Compound; Symmetry; System; Theory; Remark; ¹⁷⁷Hf Fermi contact hyperfine interaction [MHz]; Dipolar ¹⁷⁷Hf hyperfine coupling constant T (A∥ = a_iso + 2T) [MHz]
polar orthorhombic HfO2; Pca21; scandium–zirconium complex (Sc_Hf–Zr_Hf), charge 0, spin 1/2, about C1 symmetry, nucleus: Hf with 7 O at 2.02 to 2.25 Å, 2.25 Å from the atom with the most spin; DD-PBE0 on HSE06 geometries; "the electron may be partly the host's own; the isotropic part lacks core polarization"; -14.6; -0.69